[a mean-field microkinetic model on rev-vdW-DF2 (worse than guessing on published processes)] thermal atomic layer deposition of rhodium on the Rh(111) surface with Rh(Me-amd)(CO)2 followed by O3 and then H2, doses: 10 Pa for 2 s then 100 Pa for 10 s then 100 Pa for 10 s, with 5 s purges, Me-amd: N,N'-dimethylacetamidinate (remark: this model missed its lab check; depends on steps whose barriers are unknown; the model has no sink for the precursor's carbon, so any that stays limits growth; no growth of Rh; that may be false, as this functional puts deposition too far uphill): net areal density of Rh atoms added per cycle at 100 °C = 0.052 atoms/nm²